Cu2 Na1 P2 Sr1 (space group No. 164) by DFT-r2SCAN => room-temperature resistivity 13.9 uOhm cm
Sr2Mg2Rh (space group P21/m) by DFT-r2SCAN => formation energy -0.27 eV per atom
La2 Mo1 O6 (space group No. 121) by DFT-r2SCAN => high-frequency dielectric constant 3.89
O7 Te2 W1 (space group No. 31) by r2SCAN+D4 => volume 15.7 Å³ per atom